Within LAK, MoWPt₄NiSi₅ (Pm, no. 6) (remark: doubtful: it includes the strain energy of another functional's geometry) is found to have an E_f of -0.38 eV/atom.
Within WC, ordered VMo₀.₅W₀.₅O₄ (P1, no. 1) (remark: doubtful: it includes the strain energy of another functional's geometry) is found to have an E_f of -2.07 eV/atom.
Within DFT-LDA, ordered Si₀.₈₇₅Ge₀.₁₂₅ (R3, no. 146) is found to have an E_f of 0.14 eV/atom.
AuCu3-type YIn₃ was studied in PET-MAD-S 1.6 (machine-learned potential), where its E_f equals -0.54 eV/atom.
ZrSn3Se8 (P-3m1) was studied in r2SCAN+D3(BJ), where its E_f equals -0.67 eV/atom.
Ba2Sb (I4/mmm) was studied in DFT-LDA (remark: doubtful: it includes the strain energy of another functional's geometry), where its E_f equals -0.95 eV/atom.
Within DFT (PBEsol), Ni2TlSe2 (I4/mmm) is found to have an E_f of -0.27 eV/atom.
ordered Mg₀.₅Zn₀.₅Te (R3m, no. 160) was studied in DFT (PBE) (remark: doubtful: it includes the strain energy of another functional's geometry), where its E_f equals -0.59 eV/atom.
Cu12AlZnBi2 (P-6m2) was studied in DFT (PBEsol), where its E_f equals 0.09 eV/atom.
Within TPSS, silver selenide (Ag₂Se) (P2₁2₁2₁, no. 19) (remark: doubtful: it includes the strain energy of another functional's geometry) is found to have an E_f of -0.04 eV/atom. Experimentally, Ag2Se (P212121) has a formation enthalpy of -9 kcal/mol (298 K).
PbSi₃Ge₄ (P4̄3m, no. 215) was studied in AM05, where its E_f equals 0.15 eV/atom.
cesium zirconium fluoride (Cs₂ZrF₆) (P3̄m1, no. 164) was studied in DFT-LDA, where its E_f equals -3.66 eV/atom.
Within r2SCAN meta-GGA, TaNbCN (I4̄m2, no. 119) is found to have an E_f of -0.90 eV/atom.
Hf5ZrGa2N2 (Cm) was studied in DFT (PBEsol), where its E_f equals -1.16 eV/atom.
Within PET-OMAD-S (machine-learned potential), a sheet of ordered Hf₀.₅Zr₀.₅S₂ (C2/m, no. 12) (1 monolayer) (remark: doubtful: it includes the strain energy of another functional's geometry) is found to have an E_f of -1.58 eV/atom.
Ti2MoSi6 (C222) was studied in DFT (PBEsol), where its E_f equals -0.65 eV/atom.
Si₂CGe (Pmn2₁, no. 31) was studied in DFT (PBE) (remark: doubtful: it includes the strain energy of another functional's geometry), where its E_f equals 0.27 eV/atom.
SnGe₂N₄ (P2₁/m, no. 11) was studied in r2SCAN meta-GGA, where its E_f equals 0.00 eV/atom.
Ge₂SiN₄ (Pm, no. 6) was studied in r2SCAN+rVV10 (remark: doubtful: it includes the strain energy of another functional's geometry), where its E_f equals -0.62 eV/atom.
Within PBE+D3(BJ), ordered InTe₀.₅Se₀.₂₅S₀.₂₅ (Pm, no. 6) is found to have an E_f of -0.39 eV/atom.
A sheet of tungsten vanadium selenide (WVSe₄) was studied in r2SCAN meta-GGA, where its E_f equals -0.67 eV/atom.
TiTaNbC3 (P3m1) was studied in PET-MAD-S 1.6 (machine-learned potential), where its E_f equals -0.86 eV/atom.
Within DFT (PBE), intermetallic PtCo₃Al₄ (P4/mmm, no. 123) is found to have an E_f of -0.68 eV/atom.
ordered In₀.₅Ga₀.₅AlS₃ (Cm, no. 8) was studied in DFT (PBE) (remark: doubtful: it includes the strain energy of another functional's geometry), where its E_f equals -0.78 eV/atom.
chromium niobium sulfide (CrNbS₄) (Cm, no. 8) was studied in DFT (PBE) (remark: doubtful: it includes the strain energy of another functional's geometry), where its E_f equals -0.83 eV/atom.
Within DFT (PBEsol), intermetallic Ag₃Cu₃In₂ (Pmm2, no. 25) is found to have an E_f of 0.02 eV/atom.
Al₂B₄P₅N (C222, no. 21) was studied in MACE-MPA-0 (machine-learned potential), where its E_f equals -0.20 eV/atom.
Within DFT (PBE), tungsten niobium oxide (WNbO₄) (Cmmm, no. 65) (remark: doubtful: it includes the strain energy of another functional's geometry) is found to have an E_f of -2.16 eV/atom.
Within MACE-MPA-0 (machine-learned potential), Al4PAs2Sb (Cm) is found to have an E_f of -0.41 eV/atom.
Within PBE+D3(BJ), a sheet of BiSb₃Se₃Te₃ (Pm, no. 6) (1 monolayer) is found to have an E_f of -0.16 eV/atom.
lanthanum chromium germanide (LaCrGe₃) (P6₃/mmc, no. 194) was studied in DFT-LDA (remark: doubtful: it includes the strain energy of another functional's geometry), where its E_f equals -0.50 eV/atom.
Within DFT (PBE), wurtzite CdS is found to have an E_f of -0.64 eV/atom. In the lab, it shows a formation enthalpy of -162 kJ/mol (α (hexagonal), 298 K).